Simulation summary

- RbAuTe (space group Pmma): r²SCAN+rVV10 mean Bader charge (Rb) 0.80 e, mean Bader charge (Au) -0.34 e, mean Bader charge (Te) -0.46 e
- BaYCuTe2S (space group Cmcm, No. 63): r²SCAN+rVV10 mean Bader charge (Ba) 1.41 e, mean Bader charge (Y) 1.89 e, mean Bader charge (Cu) 0.28 e, mean Bader charge (Te) -1.15 e, mean Bader charge (S) -1.29 e
- Li3In2(PO4)3 (space group P2_1/c, No. 14): r²SCAN mean Bader charge (Li) 0.91 e, mean Bader charge (In) 2.12 e, mean Bader charge (P) 3.89 e, mean Bader charge (O) -1.55 e
- Ce2InBr8 (space group C2/m): r²SCAN+U mean Bader charge (Ce) 2.00 e, mean Bader charge (In) 1.20 e, mean Bader charge (Br) -0.65 e
- CaGa2TeO6 (space group C2/c, No. 15): r²SCAN mean Bader charge (Ca) 1.61 e, mean Bader charge (Ga) 1.95 e, mean Bader charge (Te) 2.43 e, mean Bader charge (O) -1.32 e
- CaCl2 (space group Pbca): r²SCAN mean Bader charge (Ca) 1.63 e, mean Bader charge (Cl) -0.81 e
- C14 SrMg2 (space group P6_3/mmc, No. 194): r²SCAN mean Bader charge (Sr) 1.18 e, mean Bader charge (Mg) -0.59 e
- La3Ni4Ga2 (space group C2/m): r²SCAN mean Bader charge (La) 1.25 e, mean Bader charge (Ni) -0.74 e, mean Bader charge (Ga) -0.39 e
- VW2Al (space group P4_2/mmc, No. 131): r²SCAN mean Bader charge (V) 0.61 e, mean Bader charge (W) -0.98 e, mean Bader charge (Al) 1.36 e
- C12H7BrCl2O3S (space group P-1, No. 2): r²SCAN+rVV10 mean Bader charge (C) 0.04 e, mean Bader charge (H) 0.11 e, mean Bader charge (O) -1.32 e, mean Bader charge (S) 3.20 e, mean Bader charge (Br) -0.05 e, mean Bader charge (Cl) -0.22 e
- AgGa4Al7 (space group P-3m1): r²SCAN mean Bader charge (Ag) -0.62 e, mean Bader charge (Ga) -0.49 e, mean Bader charge (Al) 0.37 e
- V3O2F5 (space group Immm, No. 71): r²SCAN+U mean Bader charge (V) 2.03 e, mean Bader charge (O) -1.20 e, mean Bader charge (F) -0.74 e
- Tl4MnCl6 (space group P4/mnc, No. 128): r²SCAN+U+rVV10 mean Bader charge (Tl) 0.73 e, mean Bader charge (Mn) 1.44 e, mean Bader charge (Cl) -0.73 e
- Li5Ca9(BO3)7F2 (space group P1, No. 1): r²SCAN mean Bader charge (Li) 0.90 e, mean Bader charge (Ca) 1.62 e, mean Bader charge (B) 2.40 e, mean Bader charge (O) -1.62 e, mean Bader charge (F) -0.89 e
- Mg6Pd2Sn (space group Immm, No. 71): r²SCAN mean Bader charge (Mg) 1.42 e, mean Bader charge (Pd) -2.97 e, mean Bader charge (Sn) -2.56 e
- MgCoMnF6 (space group P-31c, No. 163): r²SCAN+U mean Bader charge (Mg) 1.79 e, mean Bader charge (Co) 1.54 e, mean Bader charge (Mn) 1.68 e, mean Bader charge (F) -0.83 e
- VMnGa (space group P6_3/mmc, No. 194): r²SCAN mean Bader charge (V) 0.73 e, mean Bader charge (Mn) 0.09 e, mean Bader charge (Ga) -0.81 e
- CaMnIn5 (space group P4/mmm, No. 123): r²SCAN mean Bader charge (Ca) 1.30 e, mean Bader charge (Mn) 0.24 e, mean Bader charge (In) -0.31 e
- MnRhBi3 (space group Cmmm, No. 65): r²SCAN+rVV10 mean Bader charge (Mn) 0.70 e, mean Bader charge (Rh) -0.88 e, mean Bader charge (Bi) 0.06 e
- Mo3Mn (space group Pm-3n, No. 223): r²SCAN mean Bader charge (Mo) -0.02 e, mean Bader charge (Mn) 0.05 e
- Rb2Li2PaTe4 (space group C2/m, No. 12): r²SCAN+rVV10 mean Bader charge (Rb) 0.79 e, mean Bader charge (Li) 0.87 e, mean Bader charge (Pa) 1.93 e, mean Bader charge (Te) -1.31 e
- YMgZn4 (space group P6/mmm): r²SCAN mean Bader charge (Y) 1.65 e, mean Bader charge (Mg) 1.56 e, mean Bader charge (Zn) -0.80 e
- Sn5Te4S (space group I4/mmm): r²SCAN+rVV10 mean Bader charge (Sn) 0.75 e, mean Bader charge (Te) -0.68 e, mean Bader charge (S) -1.03 e
- Fr6At2Br3 (space group C2/m, No. 12): r²SCAN+rVV10 mean Bader charge (Fr) 0.75 e, mean Bader charge (At) -0.82 e, mean Bader charge (Br) -0.87 e
- Mg2In3Ga4 (space group P-1): r²SCAN mean Bader charge (Mg) 1.52 e, mean Bader charge (In) -0.09 e, mean Bader charge (Ga) -0.69 e
- In6ICl5 (space group C2/m): r²SCAN+rVV10 mean Bader charge (In) 0.74 e, mean Bader charge (I) -0.60 e, mean Bader charge (Cl) -0.76 e
- NiCu4Au2 (space group I4/mmm, No. 139): r²SCAN mean Bader charge (Ni) 0.08 e, mean Bader charge (Cu) 0.23 e, mean Bader charge (Au) -0.50 e
- Ba3RuO6 (space group C2/m, No. 12): r²SCAN mean Bader charge (Ba) 1.57 e, mean Bader charge (Ru) 2.27 e, mean Bader charge (O) -1.16 e
- ZrCuGeSb (space group P4/nmm, No. 129): r²SCAN mean Bader charge (Zr) 1.50 e, mean Bader charge (Cu) 0.00 e, mean Bader charge (Ge) -0.64 e, mean Bader charge (Sb) -0.86 e
- Hf2Mn7 (space group C2): r²SCAN mean Bader charge (Hf) 1.24 e, mean Bader charge (Mn) -0.36 e
- C15H13ClI2N2O3 (space group P-1, No. 2): r²SCAN+rVV10 mean Bader charge (C) 0.19 e, mean Bader charge (H) 0.19 e, mean Bader charge (O) -1.21 e, mean Bader charge (N) -0.85 e, mean Bader charge (I) 0.14 e, mean Bader charge (Cl) -0.26 e
- CrGe2 (space group Pnma, No. 62): r²SCAN mean Bader charge (Cr) 0.69 e, mean Bader charge (Ge) -0.35 e